DFT results

According to ωB97X-D3(BJ), the transition state of the gas-phase protolysis W(NH2)2Cl4 + NH3 → W(NH2)3Cl3 + HCl (singlet path, step 1 of 2) has a H–Cl separation for the bond created by the reaction of 1.95 angstrom and a Mayer bond index of the H-Cl bond that the reaction creates of 0.26.
At the ωB97X-D3(BJ) level, the reactant complex (RC) of the protolysis MoCl2F3(g) + HF(g) → MoClF4(g) + HCl(g) (S = 1/2) shows a H–Cl separation for the bond created by the reaction of 2.50 angstrom and a Mayer bond index of the H-Cl bond that the reaction creates of 0.05.